Computed values

formula & symmetry & theory & remark & result \\
\hline
In$_2$V$_2$O$_7$ & I4$_1$md & r2SCAN+U & - & maximum local magnetic moment 0.79 μ_B; saturation magnetic polarisation J$_s$ 0.19 T; lowest energy among non-FM spin configurations, referenced to FM 2 meV per magnetic atom \\
Hf$_2$NbMn$_3$ & Amm2 & r²SCAN & the magnetic order is undecided & maximum local magnetic moment 3.26 μ_B; saturation magnetic polarisation J$_s$ 0.00 T; spin polarization ratio at the Fermi energy (absolute value) 0.00 % \\